Computed values

Task: estimate the harmonic transition-state theory on rev-vdW-DF2 result for the reaction cyclo[C(CH)CHCHCHCH]* → CHCHCHCHCCH* on Ir(100) (remark: this method missed its lab check on barriers).
Answer: log10 of the forward rate constant in s⁻¹ (200 °C) 5.0, log10 of the forward rate constant in s⁻¹ (300 °C) 6.4, log10 of the forward rate constant in s⁻¹ (400 °C) 7.4 and log10 of the backward rate constant in s⁻¹ (300 °C) 3.2

Task: estimate the harmonic transition-state theory on optB88-vdW//rev-vdW-DF2 result for the reaction Ru(C6H6)(tmm)* + O* → Ru(cyclo[CCHCHCHCHCH])(tmm)* + OH* on Ru(0001) precovered with 10.1 O per nm² (1.59 nm² cell, tmm: trimethylenemethane) (remark: the same calculation in rev-vdW-DF2 missed its lab check on clean surfaces' barriers; only an estimate, as no saddle converged; may be too fast, as any rise to the separated fragments isn't counted).
Answer: log10 of the forward rate constant in s⁻¹ (200 °C, per site at unit coverages) 1.0, log10 of the forward rate constant in s⁻¹ (300 °C, per site at unit coverages) 3.1 and log10 of the forward rate constant in s⁻¹ (400 °C, per site at unit coverages) 4.6